[mBEEF] CaCuMnGe2 in I-4m2: density of electronic states g(E) within roughly 0.2 eV on either side of the Fermi level = 0.288 states/eV per atom, spin polarization near the Fermi level = 19.48 %, highest spin moment of any atom = 3.820 μ_B